Calculated properties

C13H19ClO4 [P21, #4]; r2SCAN+rVV10; electron DOS effective mass: 4.4 m₀; CB effective density of states at 300 K: 2.3e+20 cm⁻³; energy offset of the second conduction band from the first: 0.16 eV; hole effective mass mh*: 13 m₀; density-of-states mass md* for holes: 11 m₀; valence band effective density of states Nv at 300 K: 9.1e+20 cm⁻³
BaIn2ZrF8 [P2/m, #10]; r2SCAN; distance between the nearest zirconium and fluorine atoms: 2.00 Å; distance between the nearest indium and fluorine atoms: 2.57 Å; distance between the nearest barium and fluorine atoms: 2.63 Å
MnFe14Ga [Cmmm, #65]; r2SCAN; saturation magnetisation μ_0M_s: 2.41 T; spin polarisation at the Fermi level: -54 %
La2AgGaS5 [Cmc21, #36]; r2SCAN; mean atomic volume: 22.2 Å3/atom